Calculated properties

Q: What does hybrid DFT (HSE06) give for monoclinic CaV₂O₂F₈ (C2/m)?
A: The calculated bandgap in the monolayer limit is 5.48 eV.